1. N2 adsorbed on Mo(110) precovered with 2.3 (Cp) per nm², 1.75 nm² cell: rev-vdW-DF2 shortest N–Mo bond length between adsorbate and surface 2.06 angstrom, intra-adsorbate N–N bond length 1.33 angstrom